| crystal | symmetry | theory | result |
|---|---|---|---|
| YGa4BN6 | P3m1 | GW (G0W0@PBE) | calculated Eg^dir 2.701 eV |
| Pt2MoW | Pmmm | PET-OMAD-S (machine-learned potential) | cell volume per atom 14.9 A^3/atom |